| formula | symmetry | functional | result |
|---|---|---|---|
| triclinic C14H11ClN2OS | P-1 | r²SCAN+rVV10 | electron mass (at 18° from the normal to the ab plane) 2.0 m_e; electron mass (at 24° from a) 11 m_e; electron mass (at 7° from b) 36 m_e |
| SrCaCuO2Br2 | I4mm | r²SCAN+rVV10 | electron mass (in the ab plane) 0.79 m_e |
| orthorhombic Br2I2PdRb2 | Pmm2 | r²SCAN+rVV10 | electron mass (along b) 0.49 m_e; electron mass (along c) 0.54 m_e; electron mass (along a) 6.2 m_e |
| triclinic NaO9P3Sr | P-1 | r²SCAN | electron mass (at 6° from a) 0.48 m_e; electron mass (at 22° from [1−1−1]) 0.51 m_e; electron mass (at 20° from [01−1]) 0.58 m_e |